Calculated properties

Calculations on Bi1 Cd1 Mg14 in P-6m2 with DFT (r2SCAN) yield a net magnetization of 0.0 μB per atom.

With DFT (r2SCAN), we obtain for Ca1 Fe2 Si2 in I4/mmm a net magnetization of 0.0 μB per atom.

Calculations on S4 Ta3 in P6$_3$/m with DFT (r2SCAN) yield a net magnetization of 0.0 μB per atom.

Calculations on Nd2CoAl4Ge2 in I4/mmm with DFT (r2SCAN) (remark: 4f moments left out) yield a net magnetization of 0.0 μB per atom.

With r2SCAN+rVV10, we obtain for rubidium difluoroiodate (RbIO$_2$F$_2$) in Pca2$_1$ a net magnetization of 0.0 μB per atom.

Calculations on As2 Cu4 Sr1 in R-3m with rev-vdW-DF2 yield a net magnetization of 0.0 μB per atom.

Calculations on O1 Sc1 Zr3 in Pm-3m with DFT (r2SCAN) yield a net magnetization of 0.0 μB per atom.

With DFT (r2SCAN), we obtain for F5 Na1 Sn1 in C2/c a net magnetization of 0.0 μB per atom.